r²SCAN+rVV10 run on C10H22N2O4Zn (C2/c) finished: conduction-band density-of-states effective mass = 16 m_0, conduction band effective density of states Nc at room temperature = 1.5e+21 per cm³, energy separation between the two lowest conduction bands = 0.00 eV, mh* = 17 m_0, m*_DOS,h = 17 m_0, hole effective density of states (Nv) at room temperature = 1.8e+21 per cm³
r²SCAN+rVV10 run on K2SnAs2S6 (P-3) finished: conduction-band density-of-states effective mass = 0.56 m_0, conduction band effective density of states Nc at room temperature = 1.1e+19 per cm³, energy separation between the two lowest conduction bands = 1.43 eV, mh* = 2.2 m_0, m*_DOS,h = 6.7 m_0, hole effective density of states (Nv) at room temperature = 4.3e+20 per cm³